hexagonal HfNbS₄ in P6̄m2, No. 187 by MS-B86bl => electronic DOS in a window of about ±0.2 eV centered on the Fermi energy 0.536 states/eV per atom
CaYPt4Ga2 in P-6m2 by HSE12s => electronic DOS in a window of about ±0.2 eV centered on the Fermi energy 0.418 states/eV per atom